Crystal  System  Functional  Remark  Mean electronic dielectric constant
Ge-doped monoclinic Hf$_{0.5}$Zr$_{0.5}$O$_2$ (P21/c) with 18.8% of cation sites substituted  fully relaxed, single Hf$_{13}$Zr$_{13}$Ge$_6$O$_{64}$ SQS  hybrid DFT (HSE06)  not checked against measurements; the monoclinic phase is strongly distorted  4.30
Sn-doped monoclinic ZrO$_2$ (P21/c) with 25% of cation sites substituted  fully relaxed, single Zr$_{24}$Sn$_8$O$_{64}$ SQS  DFT (LDA)  not checked against measurements  5.17
polar orthorhombic (Pca21) ZrO2 with La on 12.5% of the cation sites and compensating vacancies on 3.12% of the O sites, with the dopants filling adjacent cation planes in turn, normal to the polar phase's a axis  stress-free, Zr28La4O62 cell  hybrid DFT (HSE06)  not checked against measurements; the polar phase is strongly distorted; a more distorted form of the stress-free polar phase is lower; the cell is held, and may deform if free  4.58
tetragonal (P42/nmc) HfO2 with Gd on 12.5% of the cation sites, Si on 6.25% of the cation sites and compensating vacancies on 3.12% of the O sites  stress-free, one quasi-random Hf26Gd4Si2O62 cell  DFT (r2SCAN)  not checked against measurements; the tetragonal cell is distorted, and is tetragonal only on average  4.51
Si-doped t-HfO$_2$ (P42/nmc, 6.25% Si on cation sites)  ε$_{xx}$ = ε$_{yy}$ = +3% referred to the polar phase's (001) plane, this phase's own lowest-energy orientation, one SQS realization, Hf$_{30}$Si$_2$O$_{64}$  DFT (r2SCAN)  not checked against measurements; the tetragonal cell is distorted, and is tetragonal only on average  4.44
polar orthorhombic (Pca21) Hf0.5Zr0.5O2 with Y on 3.12% of the cation sites, Gd on 3.12% of the cation sites and compensating vacancies on 1.56% of the O sites  stress-free, one quasi-random Hf15Zr15YGdO63 cell  DFT (PBEsol)  not checked against measurements  5.25
Ga-V co-doped m-Hf$_{0.5}$Zr$_{0.5}$O$_2$ (P21/c), 9.38 cat% Ga and 9.38 cat% V  fully relaxed, single Hf$_{13}$Zr$_{13}$Ga$_3$V$_3$O$_{64}$ SQS  DFT (r2SCAN)  not checked against measurements  4.91
P42/nmc-phase ZrO$_2$ whose cation sites are 3.12% Mg and whose O sites are 1.56% vacant, the vacancies compensating the dopant  ε$_{xx}$ = ε$_{yy}$ = -3% referred to the polar phase's (001) plane, this phase's own lowest-energy orientation, one SQS realization, Zr$_{31}$MgO$_{63}$  DFT (r2SCAN)  not checked against measurements  5.00
polar Pca2₁ ZrO$_2$ with cation-site fractions of 6.25% Al and 3.12% W  fully relaxed, single Zr$_{29}$Al$_2$WO$_{64}$ SQS  hybrid DFT (HSE06)  not checked against measurements  4.61
scandium-doped Hf$_{0.5}$Zr$_{0.5}$O$_2$ in the polar Pca2_1 phase, Sc on 18.8% of cation sites with compensating V_O on 4.69% of O sites  fully relaxed, single Hf$_{13}$Zr$_{13}$Sc$_6$O$_{61}$ SQS  DFT (PBEsol)  not checked against measurements; the polar phase is strongly distorted; a more distorted form of the stress-free polar phase is lower  5.20
La-doped polar orthorhombic ZrO$_2$ (Pca2₁) with La on 6.25% of cation sites, compensating vacancies on 1.56% of O sites, and the dopants filling adjacent cation planes normal to b in turn  Zr$_{30}$La$_2$O$_{63}$ supercell, cell shape and volume relaxed to zero stress  r2SCAN+rVV10  not checked against measurements  5.01
t-phase (P42/nmc) ZrO$_2$ with Y and Ti dopants on 12.5% and 6.25% of the cation sites and compensating vacancies on 3.12% of the O sublattice  fully relaxed, single Zr$_{26}$Y$_4$Ti$_2$O$_{62}$ SQS  hybrid DFT (HSE06)  not checked against measurements; the tetragonal cell is distorted, and is tetragonal only on average; the cell is held, and may deform if free  4.64
tetragonal (P42/nmc) Hf0.5Zr0.5O2 with Sc on 6.25% of the cation sites and compensating vacancies on 1.56% of the O sites  clamped to the polar phase's (111) plane at -2% biaxial strain, in its own lowest orientation, one quasi-random Hf15Zr15Sc2O63 cell  DFT (r2SCAN)  not checked against measurements; the tetragonal cell is distorted, and is tetragonal only on average  4.77
ZrO$_2$ in the tetragonal P42/nmc phase with 3.12% anion-site N substitution and compensating vacancies on 1.56% of the O sites  Zr$_{32}$O$_{61}$N$_2$ supercell, cell shape and volume relaxed to zero stress  DFT (LDA)  not checked against measurements  5.72
P21/c-phase Hf$_{0.5}$Zr$_{0.5}$O$_2$ with 3.12% of cation sites Al, 3.12% of cation sites Sc and 1.56% of O sites vacant to compensate charge  fully relaxed, single Hf$_{15}$Zr$_{15}$AlScO$_{63}$ SQS  DFT (PBEsol)  not checked against measurements  5.06
monoclinic ZrO$_2$, space group P21/c, doped with neodymium (12.5% of cation sites) and containing 3.12% compensating oxygen vacancies  fully relaxed, single Zr$_{28}$Nd$_4$O$_{62}$ SQS  hybrid DFT (HSE06)  not checked against measurements  4.41
t-phase (P42/nmc) Hf$_{0.5}$Zr$_{0.5}$O$_2$ with Gd and Ga dopants on 3.12% and 3.12% of the cation sites and compensating vacancies on 1.56% of the O sublattice  fully relaxed, single Hf$_{15}$Zr$_{15}$GdGaO$_{63}$ SQS  r2SCAN+rVV10  not checked against measurements; the tetragonal cell is distorted, and is tetragonal only on average  4.85
In-Ta co-doped m-Hf$_{0.5}$Zr$_{0.5}$O$_2$ (P21/c), 3.12 cat% In and 3.12 cat% Ta  fully relaxed, single Hf$_{15}$Zr$_{15}$InTaO$_{64}$ SQS  DFT (r2SCAN)  not checked against measurements  4.72
tetragonal (P42/nmc) ZrO2 with N on 3.12% of the anion sites and H on 3.12% of the anion sites  Zr$_{32}$O$_{60}$N$_2$H$_2$ supercell, cell shape and volume relaxed to zero stress  DFT (LDA)  not checked against measurements  5.81
polar orthorhombic (Pca21) Hf0.5Zr0.5O2 with Pb on 9.38% of the cation sites and compensating vacancies on 4.69% of the O sites  stress-free, one quasi-random Zr15Hf14Pb3O61 cell  DFT (r2SCAN)  not checked against measurements  5.01
P42/nmc-phase Hf$_{0.25}$Zr$_{0.75}$O$_2$ whose cation sites are 6.25% Ba and whose O sites are 3.12% vacant, the vacancies compensating the dopant  fully relaxed, single Zr$_{23}$Hf$_7$Ba$_2$O$_{62}$ SQS  DFT (LDA)  not checked against measurements; the tetragonal cell is distorted, and is tetragonal only on average  5.38
tetragonal Hf$_{0.5}$Zr$_{0.5}$O$_2$ (P42/nmc)  ε$_{xx}$ = ε$_{yy}$ = -3% referred to the polar phase's (101) plane, this phase's own lowest-energy orientation, one SQS realization, Hf$_{16}$Zr$_{16}$O$_{64}$  r2SCAN+rVV10  not checked against measurements  4.92
P21/c-phase Hf$_{0.5}$Zr$_{0.5}$O$_2$ with 3.12% of cation sites Gd, 3.12% of cation sites Sc and 1.56% of O sites vacant to compensate charge  fully relaxed, single Hf$_{15}$Zr$_{15}$GdScO$_{63}$ SQS  r2SCAN+rVV10  not checked against measurements  4.69
P21/c-phase HfO$_2$ with 6.25% of cation sites Y, 6.25% of cation sites Gd and 3.12% of O sites vacant to compensate charge  fully relaxed, single Hf$_{28}$Y$_2$Gd$_2$O$_{62}$ SQS  r2SCAN+rVV10  not checked against measurements  4.47
P42/nmc-phase Hf$_{0.5}$Zr$_{0.5}$O$_2$ whose cation sites are 3.12% Sr and whose O sites are 1.56% vacant, the vacancies compensating the dopant  ε$_{xx}$ = ε$_{yy}$ = +1% referred to the polar phase's (001) plane, this phase's own lowest-energy orientation, one SQS realization, Zr$_{16}$Hf$_{15}$SrO$_{63}$  DFT (LDA)  not checked against measurements; the tetragonal cell is distorted, and is tetragonal only on average  5.21
Sn-doped t-HfO$_2$ (P42/nmc, 37.5% Sn on cation sites)  fully relaxed, single Hf$_{20}$Sn$_{12}$O$_{64}$ SQS  hybrid DFT (HSE06)  not checked against measurements; the tetragonal cell is distorted, and is tetragonal only on average  4.31
ZrO$_2$ in the tetragonal P42/nmc structure with La replacing 6.25% of the cations and F replacing 3.12% of the anions  fully relaxed, single Zr$_{30}$La$_2$O$_{62}$F$_2$ SQS  hybrid DFT (HSE06)  not checked against measurements  4.63
iron-doped Hf$_{0.5}$Zr$_{0.5}$O$_2$ in the polar Pca2_1 phase, Fe on 6.25% of cation sites with compensating V_O on 1.56% of O sites  fully relaxed, single Hf$_{15}$Zr$_{15}$Fe$_2$O$_{63}$ SQS  r2SCAN+rVV10  not checked against measurements  4.99
polar orthorhombic (Pca21) Hf0.5Zr0.5O2 with Ge on 9.38% of the cation sites  stress-free, one quasi-random Zr15Hf14Ge3O64 cell  DFT (PBEsol)  not checked against measurements  5.26
ZrO$_2$ in the tetragonal P42/nmc structure with Nb replacing 12.5% of the cations and N replacing 6.25% of the anions  fully relaxed, single Zr$_{28}$Nb$_4$O$_{60}$N$_4$ SQS  DFT (PBEsol)  not checked against measurements; the tetragonal cell is distorted, and is tetragonal only on average  5.97
tetragonal ZrO$_2$ (P42/nmc)  +3% biaxial strain relative to the polar phase's (111) plane, lowest-energy orientation for this phase  r2SCAN+rVV10  not checked against measurements; the tetragonal cell is distorted, and is tetragonal only on average; the atoms moved further after the cell was relaxed, which leaves some stress  4.98
La-Ta co-doped m-ZrO$_2$ (P21/c), 12.5 cat% La and 12.5 cat% Ta  fully relaxed, single Zr$_{24}$La$_4$Ta$_4$O$_{64}$ SQS  hybrid DFT (HSE06)  not checked against measurements  4.52